Within GGA-PBE, NaSrAlP2 in P21/c is found to have a magnetization M of 0.00 μ_B/atom.
Within r²SCAN, NaYBeF₆ in P2₁/m, monoclinic is found to have a magnetization M of 0.00 μ_B/atom.
CrF₃·H₂O in Cmcm, orthorhombic was studied in GGA-PBE, where its magnetization M equals 0.43 μ_B/atom.
Within r²SCAN, Fe₃Ni₄Sb₄ in I-42m, tetragonal is found to have a magnetization M of 1.09 μ_B/atom.
Mg₂MnWO₆ in P2₁/c, monoclinic was studied in r²SCAN+U, where its magnetization M equals 0.00 μ_B/atom.
Within r²SCAN, AgPbBiFe₂S₆ in Imm2, orthorhombic is found to have a magnetization M of 0.00 μ_B/atom.
Within r²SCAN, NpFe₄Al₈ in I4/mmm, tetragonal is found to have a magnetization M of 0.28 μ_B/atom.
PbI2 in Fd-3m was studied in r²SCAN+rVV10, where its magnetization M equals 0.00 μ_B/atom.
Rb₂LiWBr₆ in P-6m2, hexagonal was studied in r²SCAN, where its magnetization M equals 0.00 μ_B/atom.
Within r²SCAN+rVV10, LiTiF₄ in I4₁md, tetragonal is found to have a magnetization M of 0.17 μ_B/atom.
Within r²SCAN, RbCr₂OSe₂ in P4/mmm, tetragonal is found to have a magnetization M of 0.00 μ_B/atom.
Within r²SCAN+U, CuVF₈ in C2/m, monoclinic is found to have a magnetization M of 0.00 μ_B/atom.
Within r²SCAN, Lu₂Ir₃B₆ in Cmmm, orthorhombic is found to have a magnetization M of 0.00 μ_B/atom.
HgF₂ in P4/nmm, tetragonal was studied in vdW-DF-cx, where its magnetization M equals 0.00 μ_B/atom.
Within r²SCAN, Sr3YTi2O8 in P4mm (remark: the magnetic order is undecided) is found to have a magnetization M of 0.04 μ_B/atom.
Mg₂In₂Se₅ in Imm2, orthorhombic was studied in r²SCAN+rVV10, where its magnetization M equals 0.00 μ_B/atom.